First-principles data

HSE06 on r2SCAN geometries run on reduced-density amorphous InGaZnO₄ (ρ = 4.75 g cm⁻³), Ga atom (neighbours O at 1.81, 1.83 and 1.83 Å; nearest metal In at 3.02 Å; 2.05 Å from the defect) at an O vacancy (charge +1; the missing O was bonded to 2 In, 1 Ga and 1 Zn; nearest metals Ga at 2.1 Å, In at 2.1 Å, Zn at 2.6 Å, In at 2.6 Å and Zn at 3.5 Å) (remark: not checked against measurements; a learned potential made the glass; this method's Ga and In couplings were 30 to 70% too small in two measured radicals; the isotropic part lacks core polarization; this form is never the stable one in HSE06) finished: isotropic hyperfine coupling a_iso of gallium-69 = 585 MHz, principal value of A(⁶⁹Ga) with the smallest magnitude = 555 MHz, principal ⁶⁹Ga HFCC (middle in magnitude) = 557 MHz, ⁶⁹Ga hyperfine principal value (largest in magnitude) = 644 MHz
r2SCAN run on Ga₂O₃ in the amorphous state, Ga atom (neighbours O at 1.89, 1.92, 2.09 and 2.09 Å; nearest metal Ga at 3.05 Å; 1.76 Å from the defect) with the most spin in its sphere at an O vacancy holding one H (charge 0; as H on metal; the missing O was bonded to 3 Ga; nearest metals Ga at 1.8 Å, Ga at 1.8 Å, Ga at 2.5 Å, Ga at 3.1 Å and Ga at 3.4 Å) (remark: not checked against measurements; a learned potential made the glass; this method's Ga and In couplings were 30 to 70% too small in two measured radicals; the isotropic part lacks core polarization; this form is never the stable one in HSE06) finished: isotropic hyperfine coupling a_iso of gallium-69 = 2699 MHz, principal value of A(⁶⁹Ga) with the smallest magnitude = 2638 MHz, principal ⁶⁹Ga HFCC (middle in magnitude) = 2641 MHz, ⁶⁹Ga hyperfine principal value (largest in magnitude) = 2818 MHz